First-principles data

pristine Al(111), surface Al atom (bonded to 7 Al, and to N of the adsorbate; 0.3 Å above the adsorbate-free surface's top heavy atom) beside intact adsorbed N2H4, coverage 0.91 per nm²; RPBE ΔSCF on r2SCAN+rVV10 geometries (remark: its lab check passed, but had no case like this); Al 2p3/2 core-level binding energy (CLBE, Fermi-level reference, aligned to one measured peak) 73.05 eV; E_B(Al 2p3/2) − E_B(substrate Al 2p3/2) 0.41 eV